With MS1, we obtain for PbSi5C4Ge2 in P3m1 a DOS within ~0.4 eV of EF of 0.125 states/eV per atom.

With HSE, we obtain for cubic SnAuSb in P213, No. 198 (remark: doubtful) a DOS within ~0.4 eV of EF of 0.326 states/eV per atom.

With LDA (VWN), we obtain for orthorhombic BiInCdMg in Pmmm, No. 47 a DOS within ~0.4 eV of EF of 0.410 states/eV per atom.

Calculations on cubic GeAs2 in Pa-3, No. 205 with r²SCAN yield a DOS within ~0.4 eV of EF of 0.340 states/eV per atom, a Hill shear modulus of 37.22 GPa, an E_Hill of 94.39 GPa, a stiffness matrix element C11 of 105.8 GPa, a stiffness matrix element C12 of 48.75 GPa and a stiffness matrix element C44 of 44.47 GPa.

With r²SCAN, we obtain for orthorhombic AgAuMg2Ba in Fmm2, No. 42 a DOS within ~0.4 eV of EF of 0.504 states/eV per atom.

Calculations on orthorhombic Bi2In3ScO4 in Amm2, No. 38 with GGA-PBEsol yield a DOS within ~0.4 eV of EF of 0.252 states/eV per atom and a highest zone-center phonon frequency of the computed cell of 635.7 1/cm.

With MS-PBEl, we obtain for monoclinic La6Te4SO in C2/m, No. 12 a DOS within ~0.4 eV of EF of 0.558 states/eV per atom.

With r2SCAN+rVV10, we obtain for monoclinic Al3Te2Se in C2/m, No. 12 a DOS within ~0.4 eV of EF of 0.381 states/eV per atom.